A nanosheet of PbO (+6% in-plane uniaxial strain perpendicular to the shortest lattice vector) was studied in DFT-r2SCAN, where its ionization potential equals 4.80 eV. Within DFT-r2SCAN, a nanosheet of ordered MoS1.5Se0.5 (remark: doubtful) is found to have an ionization potential of 5.74 eV. A nanosheet of SnZrHfSe6 was studied in DFT-PBEsol, where its ionization potential equals 5.73 eV. A nanosheet of ordered In0.5Ga0.5Se was studied in HSE06@PBE (remark: doubtful), where its ionization potential equals 6.43 eV. Within DFT-PBE, a nanosheet of GeBi2STe3 (+4.5% in-plane uniaxial strain perpendicular to the shortest lattice vector) (remark: doubtful) is found to have an ionization potential of 5.31 eV. Within DFT-PBE, a sheet of GeBi2Te4 (remark: doubtful) is found to have an ionization potential of 5.26 eV. A nanosheet of ordered Hf0.5Zr0.5Se2 (+3% equibiaxial in-plane strain) was studied in DFT-PBE, where its ionization potential equals 5.75 eV. A nanosheet of WSSe (+4% uniaxial strain along the shortest lattice vector) was studied in WC, where its ionization potential equals 5.39 eV. Within rSCAN, a nanosheet of BiSbTe3 (+3% equibiaxial in-plane strain) is found to have an ionization potential of 5.48 eV. A nanosheet of SnCaO2 was studied in DFT-PBE, where its ionization potential equals 3.83 eV. A nanosheet of ordered GeS1.25Se0.75 (lattice fixed to that of Sn4S5Se3) was studied in DFT-PBE (remark: doubtful), where its ionization potential equals 6.15 eV. Within r2SCAN+D3(BJ), a nanosheet of ordered BiSbTe1.5Se1.5 (-1.6% equibiaxial in-plane strain) is found to have an ionization potential of 5.34 eV. Within DFT-PBEsol, a nanosheet of BiSbSTe2 (remark: doubtful) is found to have an ionization potential of 5.16 eV. Within DFT-PBEsol, a nanosheet of CrAgP2Se6 is found to have an ionization potential of 5.37 eV. A sheet of GaTe was studied in DFT-r2SCAN, where its ionization potential equals 5.52 eV. Within PBE+D3(BJ), a nanosheet of CdF2 is found to have an ionization potential of 8.85 eV. Within PBE+D3(BJ), a sheet of Al4TeSe2S (+6% biaxial strain in its plane) (remark: doubtful) is found to have an ionization potential of 5.55 eV. A nanosheet of Sn2TiS6 was studied in DFT-PBEsol, where its ionization potential equals 6.35 eV. A sheet of Bi3SbS3Te3 (-2% biaxial strain in its plane) was studied in HSE06@PBE (remark: doubtful), where its ionization potential equals 5.84 eV. Within DFT (LDA), a sheet of PtS2 (+4.8% biaxial strain in its plane) is found to have an ionization potential of 6.38 eV. A sheet of PtAsF (+0.75% uniaxial strain in its plane, at right angles to a shortest lattice vector) was studied in DFT-HSE06 (remark: doubtful), where its ionization potential equals 6.81 eV. A nanosheet of WS2 (+0.75% equibiaxial in-plane strain) was studied in DFT-r2SCAN, where its ionization potential equals 5.85 eV. A nanosheet of SiP was studied in DFT-PBEsol, where its ionization potential equals 5.73 eV. A nanosheet of MoS2 (+1.6% in-plane uniaxial strain perpendicular to the shortest lattice vector) was studied in HSE06@PBE, where its ionization potential equals 6.11 eV. A nanosheet of ZnCaCl4 (+3% equibiaxial in-plane strain) was studied in HSE06@PBE, where its ionization potential equals 8.86 eV. Within HSE06@PBE, a nanosheet of ordered AlTe0.25Se0.625S0.125 is found to have an ionization potential of 6.04 eV. A nanosheet of As2S3 was studied in DFT-PBEsol, where its ionization potential equals 5.77 eV. A nanosheet of ordered Sn0.5Ge0.5Se0.5Te0.5 was studied in rSCAN (remark: doubtful), where its ionization potential equals 4.00 eV. Within DFT-r2SCAN, a nanosheet of BiTeI (remark: doubtful) is found to have an ionization potential of 6.23 eV. A nanosheet of GeBiSbTe4 was studied in HSE06@PBE (remark: doubtful), where its ionization potential equals 5.28 eV. A nanosheet of ordered Mg0.5Zn0.5Cl2 was studied in DFT-HSE06, where its ionization potential equals 8.86 eV. Within DFT-HSE06, a sheet of ZrHf3S8 is found to have an ionization potential of 7.01 eV.